crystal  symmetry  system  functional  remark  result
the reaction (CH3)3CNH* → (CH3)3CN* + H* on Si-terminated Mo5Si3(110)  -  -  optB88-vdW//rev-vdW-DF2  the same calculation in rev-vdW-DF2 missed its lab check  activation barrier relative to the adsorbed reactant 1.24 eV
cyclo[C(CHCH2)CHCHCHCHCH]_ad + O_ad → cyclo[C(CHCH)CHCHCHCHCH]_ad + OH_ad on the (10-11) surface of Ru  -  -  RPBE//rev-vdW-DF2  not checked against measurements  ΔE of reaction with adsorbates at infinite separation 0.44 eV
NbSi2  No. 180  O_{i} defect  PBEsol  not checked against measurements  defect formation energy relative to the lowest-energy O site at the Nb-rich limit where a native defect becomes spontaneous 0.28 eV; defect formation energy relative to the lowest-energy O site at the Si-rich limit where a native defect becomes spontaneous 1.12 eV; formation energy above that of the most favorable O site, for chemical potentials at the middle of their allowed range 0.00 eV
reaction 1/2 [RhCl(CO)2]2(g) + 1/2 chd(g) → Rh(s) + 1/2 C6H6(g) + 2 CO(g) + HCl(g)  -  chd: 1,3-cyclohexadiene  ωB97M-V with measured sublimation enthalpies  this method missed its lab check  ΔH_r at 298 K 0.40 eV
AsH3 adsorbed on H-terminated Si(100)-(2×1) with one H per dimer atom  -  adsorbed as the whole molecule, 0.85 per square nanometre  r²SCAN+rVV10  not checked against measurements  binding energy to the surface (negative if bound) -0.18 eV
β-Si3N4(0001) surface with 6.0 NH2/nm² and 6.0 NH/nm²  -  reaction N-H* + MoF6 → N-MoF5* + HF (first ligand exchange), in-plane supercell area 1.50 nm²  transition-state theory on r²SCAN+rVV10  this method missed its lab check on barriers; a lower path may exist  lg(r/s⁻¹) per free surface site, gas → TS, 1 Torr, 200 °C 1.4; lg(r/s⁻¹) per free surface site, gas → TS, 1 Torr, 300 °C 1.2; lg(r/s⁻¹) per free surface site, gas → TS, 1 Torr, 400 °C 1.2; log10(k/s⁻¹) from the adsorbed state at 100 °C 0.1; log10(k/s⁻¹) from the adsorbed state at 200 °C 2.7; log10(k/s⁻¹) from the adsorbed state at 300 °C 4.5
single gas-phase pair of neutral Sr and Cd atoms  -  best candidate found for the electronic ground state  scalar-relativistic r²SCAN  -  HOMO energy at 1.3 Å -3.36 eV; HOMO energy at 1.4 Å -3.26 eV; HOMO energy at 1.5 Å -3.14 eV; HOMO energy at 1.6 Å -3.02 eV; HOMO energy at 1.8 Å -2.77 eV; HOMO energy at 2 Å -3.29 eV
gaseous CuCl  -  name: copper monochloride  ωB97M-V without VV10//ωB97X-D3(BJ)  -  dipole moment 5.22 D
antipolar orthorhombic (Pbca) HfO2 co-doped with 12.5 cat.% Al and 12.5 cat.% Ta  -  stress-free, Hf24Al4Ta4O64 SQS supercell, one configuration  LDA  not checked against measurements  energy relative to the polar orthorhombic Pca2_1 phase 8.2 meV per formula unit
CH2N(CH2)CHC* ⟶ CH2N(CH)CHC* + H* at the Ni-terminated (100) facet of δ-phase Ni2Si (lattice constants b < a < c)  -  -  harmonic transition-state theory on optB88-vdW//rev-vdW-DF2  the same calculation in rev-vdW-DF2 missed its lab check on barriers  log10 of the rate constant of the forward reaction in s⁻¹ at 200 °C 5.3; log10 of the rate constant of the forward reaction in s⁻¹ at 300 °C 6.7; log10 of the rate constant of the forward reaction in s⁻¹ at 400 °C 7.6; log10 of the reverse rate constant in s⁻¹ at 300 °C, per site at unit coverages 10.6
the gas-phase dissociative ionization e⁻ + SnFI3 → SnFI2 + I⁺ + 2 e⁻  -  -  ωB97M-V//ωB97X-D3(BJ)  not checked against measurements  0 K thermochemical threshold energy 12.57 eV
gas-phase ligand-exchange reaction Pt(CH3)2(CO)2 + BH3 → PtH(CH3)(CO)2 + BH2CH3  -  -  transition-state theory with Eckart tunneling on CCSD(T)//ωB97X-D3(BJ)  not checked against measurements; overstated, as the saddle lies below the reactants; its basis overbinds saddles with such heavy atoms, so the barrier is probably too low  log10 of the bimolecular rate constant in cm³/(molecule·s) at 100 °C (high-pressure limit) -15.1; log10 of the bimolecular rate constant in cm³/(molecule·s) at 200 °C (high-pressure limit) -14.8; log10 of the bimolecular rate constant in cm³/(molecule·s) at 300 °C (high-pressure limit) -14.5; log10 of the bimolecular rate constant in cm³/(molecule·s) at 400 °C (high-pressure limit) -14.3
MoSe2 multilayer made of 4 monolayers ordered AbA, BaB, AcA, CaC from bottom to top  -  stacking sequence read from the bottom up, capital letters denote anions  optB86b-vdW  not checked against measurements  average electrostatic potential at the atoms of layer 2 relative to those of layer 1 (layers numbered from the bottom) 8.2 mV; average electrostatic potential at the atoms of layer 3 relative to those of layer 2 (layers numbered from the bottom) -50.1 mV; average electrostatic potential at the atoms of layer 4 relative to those of layer 3 (layers numbered from the bottom) -10.5 mV
amorphous In-Ga-Zn oxide (In:Ga:Zn = 2:1:1)  -  Ga atom (bonded to 4 O; 3.88 Å from the defect) at an O vacancy holding one H (charge -1; as H on metal; the missing O was bonded to 3 In and 1 Ga; nearest metals In at 1.8 Å, In at 2.4 Å, Ga at 2.6 Å, In at 3.5 Å and In at 3.6 Å)  HSE06 on r²SCAN geometries  such values missed their lab check; a learned potential made the glass; it may ionize in a larger cell; metals trap two of the electrons, and in HSE06 such forms are almost never as stable as charge +1; includes a lasting rearrangement of the glass  ⁷¹Ga QCC (C_Q) -19.1 MHz
indium zinc oxide (amorphous, 5 In per 1 Zn)  -  O atom (bonded to 4 In; 3.19 Å from the defect) at an O vacancy holding one H (charge -1; as H on metal; the missing O was bonded to 3 In; nearest metals In at 1.9 Å, In at 2.0 Å, In at 2.4 Å, In at 2.7 Å and Zn at 4.0 Å)  r²SCAN  such values missed their lab check; a learned potential made the glass; the structure isn't a minimum in HSE06; it may ionize in a larger cell; metals trap two of the electrons, and in HSE06 such forms are almost never as stable as charge +1; the sign means little, as η is near 1  ¹⁷O quadrupole coupling C_Q (eQV_zz/h) -2.19 MHz; η_Q 0.96
a-SiO2, surface OH number density = 4.1 per nm²  -  etch step (*O)3Si(OH) + SF4(g) → (*O)3SiF + SF3(OH)(g) (SF4 replacing OH), four-coordinate silicon site, initial bond distances to oxygen 1.59, 1.61, 1.64 and 1.65 Å, 1.45 nm² cell  rev-vdW-DF2//r²SCAN+rVV10  not checked against measurements; one patch of a glass that a learned potential made; one site of one small amorphous model; the surface is metastable, as it has a lower form  adsorption energy E_ads prior to reaction, with negative values for exothermic adsorption -0.46 eV; reaction energy ΔE = E(separated products) − E(separated reactants) -0.35 eV; energy of reaction at the most favorable site found, from isolated reactants to desorbed products -0.54 eV; ΔE_rxn (separated reactants → adsorbed products, before desorption) -0.54 eV
second intermediate of Ge-O bond breaking in the aqueous etching of GeO2 by H3PO4 (modeled with the GeF3-OGe(OH)3 cluster)  -  3 further explicit waters, etchant at 1 mol/L, associative path; at this point: adduct  B3LYP-D4/C-PCM  -  Ge(central)–O(leaving) bond length 1.831 Å
SbF4(H2O)⁻ (aq)  -  square pyramidal, singlet  ωB97M-V/SMD//B3LYP-D4 with 12 explicit outer waters  -  total IAO charge on the outer water molecules -0.27 e
gas-phase dissociation SH(OEt) → SH + OEt  -  -  r²SCAN-D4//ωB97X-D3(BJ)  not checked against measurements; a structure keeps a stray imaginary mode  bond dissociation energy at 0 K 2.30 eV
GaN(0001), with OH on three in four of the top Ga atoms and H2O on the rest  -  reaction O-H* + HfCl4 → O-HfCl3* + HCl (first ligand exchange), in-plane supercell area 1.05 nm²  transition-state theory on ωB97M-V//r²SCAN+rVV10  r2SCAN+rVV10 missed its lab check on barriers; other bonds change too; the polar slab has an unscreened field  log10(k/s⁻¹) from the adsorbed state at 100 °C -4.5; log10(k/s⁻¹) from the adsorbed state at 200 °C -1.0; log10(k/s⁻¹) from the adsorbed state at 300 °C 1.4; log10(k/s⁻¹) from the adsorbed state at 400 °C 3.0
adsorbate-free (111) surface of CoSi2 with Si/Co/Si as its top three atomic layers  -  surface Co atom (bonded to 7 Si, and to Si of the adsorbate; 0.6 Å below the adsorbate-free surface's top heavy atom) beside intact adsorbed Si(OEt)4, θ = 0.91 nm⁻²  RPBE ΔSCF on r²SCAN+rVV10 geometries  its lab check passed, but had no case like this; its calibration, in a metal, may not carry over  Co 2p3/2 core-level binding energy (CLBE, Fermi-level reference, aligned to one measured peak) 778.91 eV
Os3LuB2  No. 191  r²SCAN geometry  HSE06  -  v_F (Fermi-surface average) 5.55 ×10⁵ m/s
surface decomposition of CH3CCH* to CH3CC* + H* on the Si termination of TaSi2(10-12)  -  -  RPBE//rev-vdW-DF2  the surface itself rearranges  activation barrier relative to the adsorbed reactant 1.14 eV; transition-state energy relative to the gas-phase reactant -0.52 eV
(0001) slab in vacuum with 10 cation layers cleaved from bulk wurtzite AlN (space group P6_3mc)  -  2×2 in-plane cell, positive termination decorated with F⁻ and negative termination with H⁺, 3 of each per 33 Å²  r²SCAN+rVV10  not checked against measurements; sensitive to the arrangement of H; the k-mesh can miss a band edge  electron affinity χ of the positively poled surface, referenced to the bulk conduction band minimum 5.29 eV; electron affinity (EA) based on the bulk conduction band edge, on the face with negative polarisation charge -1.22 eV
bare W(110)  -  ordered monolayer of the alkyne C8H6 (R-C≡CH → RCC* + ½ H2, R = phenyl), 4.04 molecules per nm², 2 per cell  BEEF-vdW on rev-vdW-DF2 geometries  this kind of calculation missed its lab check; such changes were mostly too negative  overlayer-induced change in work function ΔW -0.95 eV
amorphous mixed oxide of indium, gallium and zinc in the atomic proportions 1:2:1  -  O atom (bonded to 1 In, 1 Ga and 2 Zn; 3.21 Å from the defect) at interstitial H (charge -1; as a hydroxyl; nearest metals Ga at 2.4 Å, In at 2.5 Å, Ga at 2.8 Å, Ga at 2.9 Å and In at 3.0 Å)  LAK on r²SCAN geometries  such values missed their lab check; a learned potential made the glass; it may ionize in a larger cell; metals trap two of the electrons, and in HSE06 such forms are almost never as stable as charge +1; includes a lasting rearrangement of the glass  ¹⁷O quadrupole coupling C_Q (eQV_zz/h) 2.24 MHz
gaseous Mg(OAc)  -  name: (acetato)magnesium  ωB97M-V without VV10//ωB97X-D3(BJ)  not checked against measurements  static electronic polarizability (α_xx + α_yy + α_zz)/3 11.9 Å^3
amorphous mixed oxide of indium, gallium and zinc in the atomic proportions 1:1:2  -  O atom (bonded to 3 In; 3.54 Å from the defect) at an O vacancy holding one H (charge -1; as H on metal; the missing O was bonded to 3 In and 1 Zn; nearest metals Zn at 1.9 Å, In at 2.2 Å, In at 2.6 Å, In at 3.1 Å and Zn at 3.7 Å)  r²SCAN  such values missed their lab check; a learned potential made the glass; metals trap two of the electrons, and in HSE06 such forms are almost never as stable as charge +1; includes a lasting rearrangement of the glass  ¹⁷O quadrupole coupling C_Q (eQV_zz/h) 3.69 MHz; η_Q 0.52
Si(001)-(2×1):H with one P atom immediately below the reaction site, which is itself not part of the H coverage  -  reaction Cl* + H* → HCl(g) (recombinative desorption) at neighbouring atoms of two dimers in one row (Si-Cl and Si-H), in-plane supercell area 2.36 nm²  transition-state theory on HSE06-D3(BJ)//r²SCAN+rVV10  r2SCAN+rVV10 missed its lab check on barriers; its electronic state is in doubt; the products lie above the transition state  log10(k/s⁻¹) at 400 °C -1.2; log10(k/s⁻¹) at 600 °C 2.2; log10(k/s⁻¹) at 800 °C 4.3; log10(k/s⁻¹) at 1000 °C 5.7
bare TiN(100)  -  reaction [C4H9O3P]H* + Ru(EtCp)2 → [C4H9O3P]Ru(EtCp)* + EtCpH (Ru(EtCp)2 = bis(ethylcyclopentadienyl)ruthenium) at a full inhibitor layer of butylphosphonic acid (bound by BuPO3H2 → PC4H10O3* + ½ H2; 5.6 per nm²), 1.78 nm² cell, gas at 10 Pa  transition-state theory on optB88-vdW//r²SCAN+rVV10  not checked against measurements; from a constrained structure, not a true saddle; its electronic state is in doubt; with estimated vibrations  Arrhenius activation energy of the surface reaction starting from the adsorbed state at 250 °C 9.19 eV; log k (base 10, k in s⁻¹) for the surface reaction from the adsorbed state at 250 °C -75.1
reaction MoCpN(CO)* → MoN(CO)* + (Cp)* on Mo(110)  -  -  r²SCAN+rVV10//rev-vdW-DF2  the same calculation in rev-vdW-DF2 missed its lab check; only an estimate, as no saddle converged  activation barrier relative to the adsorbed reactant 1.53 eV
defect complex V_O + 2 H near the heterointerface of an amorphous HfO2 film on amorphous InGa3Zn2O8  -  d_int = 2.0 Å (in a-HfO2, from interface #1)  r²SCAN  one site in one model; one charge is only metastable; the passivant doesn't stay bonded at the defect; includes a wider rearrangement of the stack; the same calculation in HSE06 missed its lab check  (+4/+2) charge transition level above the a-InGa3Zn2O8 VBM 2.65 eV